MgFeMo$_2$O$_8$ (space group C2/m) by r²SCAN+U → density 4.14 g/cm^3, signed distance to the hull of all other phases (positive above) 12 meV per atom
FeWCl$_5$ (space group C2/m) by r²SCAN+U+rVV10 → density 4.19 g/cm^3
CoSnF8 (space group C2) by r²SCAN+U → density 4.44 g/cm^3, signed distance to the hull of all other phases (positive above) 61 meV per atom
Nb$_5$VSi$_2$ (space group I4/mcm), spin-restricted by r²SCAN → density 7.17 g/cm^3, E$_{coh}$ per atom 6.14 eV/atom, density of states at the Fermi energy 0.56 per eV per atom
Li$_5$Nd$_3$C$_2$ (space group P4/mmm) by r²SCAN+rVV10 → density 3.49 g/cm^3, density of states at the Fermi energy 0.621 per eV per atom
SrPd2Zn2 (space group I4/mmm) by r²SCAN+rVV10 → density 7.48 g/cm^3, E$_{coh}$ per atom 3.39 eV/atom, density of states at the Fermi energy 0.368 per eV per atom
Ag$_3$Cu$_2$Au$_3$S$_4$ (space group R$\bar{3}$m) by r²SCAN → density 8.28 g/cm^3, E$_{coh}$ per atom 3.36 eV/atom
In$_2$GeTe$_4$ (space group R$\bar{3}$m) by r²SCAN+rVV10 → density 6.41 g/cm^3, signed distance to the hull of all other phases (positive above) 53 meV per atom, E$_{coh}$ per atom 3.04 eV/atom, density of states at the Fermi energy 0.19 per eV per atom
LiGaGe-type LiZnSb by r²SCAN → density 5.31 g/cm^3, E$_{coh}$ per atom 2.32 eV/atom [experiment: density 5.222 g/cm³ (GaGeLi type)]
TiPO$_3$F$_3$ (space group R3) by r²SCAN+rVV10 → density 2.40 g/cm^3, signed distance to the hull of all other phases (positive above) 28 meV per atom, E$_{coh}$ per atom 5.51 eV/atom
TaNbOs (space group I4mm) by r²SCAN → density 15.44 g/cm^3, E$_{coh}$ per atom 7.79 eV/atom, density of states at the Fermi energy 0.63 per eV per atom
CsK$_2$ (space group P6$_3$/mmc) by PBE → density 1.32 g/cm^3, signed distance to the hull of all other phases (positive above) -2 meV per atom, E$_{coh}$ per atom 0.82 eV/atom, density of states at the Fermi energy 0.89 per eV per atom
elpasolite Cs$_2$KCuF$_6$ by r²SCAN+rVV10 → density 4.59 g/cm^3, signed distance to the hull of all other phases (positive above) -50 meV per atom, E$_{coh}$ per atom 3.85 eV/atom
ThNTe$_2$ (space group Cmcm) by rev-vdW-DF2 → density 7.95 g/cm^3, signed distance to the hull of all other phases (positive above) 83 meV per atom, density of states at the Fermi energy 0.25 per eV per atom
CaCu4P2 (space group R-3m) by PBE → density 5.61 g/cm^3, signed distance to the hull of all other phases (positive above) 42 meV per atom, E$_{coh}$ per atom 3.70 eV/atom, density of states at the Fermi energy 0.21 per eV per atom
ScAuSb (space group F$\bar{4}$3m) by r²SCAN → density 8.63 g/cm^3, E$_{coh}$ per atom 3.96 eV/atom, density of states at the Fermi energy 0.796 per eV per atom
SrCaEuO$_3$ (space group C2/c) by r²SCAN → density 5.75 g/cm^3, signed distance to the hull of all other phases (positive above) 44 meV per atom, E$_{coh}$ per atom 5.46 eV/atom, density of states at the Fermi energy 0.23 per eV per atom
stannite Cu2ZnSiTe4 (space group I-42m) by r²SCAN → density 5.71 g/cm^3, signed distance to the hull of all other phases (positive above) 8 meV per atom, E$_{coh}$ per atom 3.11 eV/atom [experiment: density 5.77 g/cm³ (stannite, 300 K, X-ray)]
IrAlSi (space group C2/m) by r²SCAN → density 9.19 g/cm^3, E$_{coh}$ per atom 5.63 eV/atom, density of states at the Fermi energy 0.322 per eV per atom
Rb3CoF6 (space group P21/c) by r²SCAN+U → density 3.90 g/cm^3, signed distance to the hull of all other phases (positive above) -14 meV per atom
double perovskite La$_2$CoTiO$_6$ by r²SCAN+U → density 6.45 g/cm^3, signed distance to the hull of all other phases (positive above) -31 meV per atom
K2LiLuF6 (space group Fm-3m) by r²SCAN → density 4.34 g/cm^3, signed distance to the hull of all other phases (positive above) 36 meV per atom, E$_{coh}$ per atom 4.88 eV/atom
MnPdO3 (space group Fddd) by r²SCAN+U → density 5.95 g/cm^3, signed distance to the hull of all other phases (positive above) 253 meV per atom
Li$_9$Mn$_4$Ti$_3$O$_{16}$ (space group P1) by r²SCAN → density 4.01 g/cm^3, signed distance to the hull of all other phases (positive above) 45 meV per atom, E$_{coh}$ per atom 5.22 eV/atom, density of states at the Fermi energy 0.10 per eV per atom